Formula & Symmetry & System & Functional & Isotropic part of the surface stress tensor (positive for tension) [N/m] \\
\hline
CaNiIn$_{4}$ & Cmcm, #63 & (112) face, outermost layer In, subsurface Ni & r2SCAN & 1.0 \\